Computed values

## CaLu2O4 (Pnma)
DFT-r2SCAN results
remark: without LO-TO splitting
highest phonon wavenumber at q = 0 (without LO–TO splitting): 664 1/cm